First-principles data

## ThAu2 intermetallic (P6/mmm, No. 191)
DFT-r2SCAN results
ρa(300 K): 23 uOhm cm
resistivity parallel to c at 300 K: 20 uOhm cm